Simulation summary

| formula | symmetry | method | mass that the first step gives off as S [%] |
|---|---|---|---|
| potassium tetrathiovanadate | Cmc2_1 | r2SCAN+rVV10 | 7.2 |